Calculated properties

With PBE0-D3(BJ), we obtain for the gas-phase reaction InHMe2 → InMe2 + H (remark: not checked against measurements) a bond dissociation energy at 298 K (as an enthalpy) of 285.1 kJ/mol and a ΔS(298 K, 1 bar) for the reaction of 117 J/(mol K). With rev-vdW-DF2, we obtain for BCl on Mo(111) (remark: some starts fell apart, so it may be short-lived) a shortest B–Mo bond length between adsorbate and surface of 2.22 angstrom, a shortest Cl–Mo bond length between adsorbate and surface of 2.60 angstrom and an adsorbate B–Cl bond length of 1.89 angstrom. With r2SCAN+rVV10, we obtain for the etch step *AlCl2 + *Cl → AlCl3(g) (the Al is an adatom, and takes Cl from the terrace) on Cl-covered RuAl(110) (1.0 Cl/nm² on the terrace) (1.00 nm^2 surface supercell) (remark: not checked against measurements; r2SCAN+rVV10's magnetism here may be an artefact) a reaction energy to the separated products of 2.67 eV, a ΔEr for forming the adsorbed products, before they desorb of 0.11 eV and an E_des of the gaseous product of 2.55 eV. With ωB97M-V//ωB97X-D3(BJ), we obtain for the gas-phase dissociative electron attachment e⁻ + tBu-dad → (CH3)3CNCH⁻ + (CH3)3CNCH (parent molecule: 1,4-di-tert-butyl-1,4-diazabutadiene) (remark: not checked against measurements) a thermodynamic threshold (T = 0 K) of 3.20 eV. Calculations on the reaction H2* + I* → HI* + H* on Si-terminated TiSi(210) (axes b < c < a) with r2SCAN+rVV10//rev-vdW-DF2 (remark: not checked against measurements) yield a reaction energy at infinite separation of the adsorbed species of 1.05 eV. With HSE06 ΔSCF, we obtain for an Al atom (bonded to 3 O at 1.74 to 1.80 Å and 1 N at 1.78 Å; bonded to the added N; 0.5 Å into the amorphous Al2O3 from the interface) at an O vacancy with added N (charge -1; 0.1 Å into the amorphous InGaZnO4 from the interface) in a stack of amorphous Al2O3 film on amorphous InGaZnO4 (remark: atoms' shifts narrowly missed their lab check; one small model of the interface; includes a wider rearrangement of the stack; the frozen core made Al's shifts 12% off in test molecules) an Al 2p binding energy shift relative to the average inside the defect-free amorphous Al2O3 of -0.91 eV. Calculations on the insertion channel of the gas-phase SiF2 + PtCl2(CO)2 reaction leading to Pt(SiClF2)Cl(CO)2 with ωB97X-D3(BJ) yield a charge on the platinum centre in the product by Hirshfeld partitioning of 0.22 e and a charge on the silicon centre in the product by Hirshfeld partitioning of 0.32 e. With PBE0-D3(BJ)//ωB97X-D3(BJ), we obtain for cleavage of the InH2–NiPr2 bond in gas-phase InH2(NiPr2) (remark: not checked against measurements) a BDE(0 K) of 2.53 eV. Calculations on an O atom (bonded to 3 Ga at 1.81 to 1.97 Å) in amorphous Ga2O3 (defect-free, quenched sample 3) with DFT-r2SCAN (remark: such values missed their lab check; a learned potential made the glass) yield a C_Q (e²qQ/h) of ¹⁷O of 5.32 MHz and an electric field gradient asymmetry parameter of 0.69. With r2SCAN+rVV10//rev-vdW-DF2, we obtain for the reaction Mo(C6H6)2* → Mo(cyclo[CCHCHCHCHCH])(C6H6)* + H* on Si-terminated hexagonal MoSi2(10-11) (remark: this method puts whole depositions too far uphill) a reaction energy at infinite separation of the adsorbed species of -1.92 eV. Calculations on YAuGe [P63mc, hexagonal] (r²SCAN geometry) with LAK yield an average Fermi velocity of 4.18 ×10⁵ m/s. Calculations on gaseous SeMe(SiH3)⁺ (doublet, cation of: methyl(silyl)selenium) with ωB97X-D3(BJ) yield a zero point energy (ZPE) of 1.706 eV.